First-principles data

| compound | case | functional | remark | initial-state contribution to the mean oxygen 1s binding-energy shift from the same atoms in the absence of the defect [eV] |
|---|---|---|---|---|
| amorphous In-Ga-Zn-O (In:Ga:Zn = 2:3:1) | 12 O atoms (those within 4 Å of the defect) at an O vacancy (charge 0; the missing O was bonded to 2 In and 2 Ga; nearest metals Ga at 1.7 Å, In at 1.9 Å, Ga at 2.6 Å, In at 2.7 Å and Ga at 3.6 Å) | r²SCAN | not checked against measurements; a learned potential made the glass | 0.07 |